Formula & System & Functional & Remark & Mean O 1s binding energy shift in the initial-state approximation, relative to the same atoms without the defect [eV] \\
\hline
InGaZnO$_4$ (amorphous, low density, 4.75 g/cm³) & 10 O atoms (those within 4 Å of the defect) at an O vacancy holding two H (charge 0; as two H on metals; the missing O was bonded to 2 In and 1 Ga; nearest metals Ga at 1.9 Å, In at 2.3 Å, In at 2.3 Å, In at 3.5 Å and Zn at 4.0 Å) & r2SCAN & not checked against measurements; a learned potential made the glass & 0.05 \\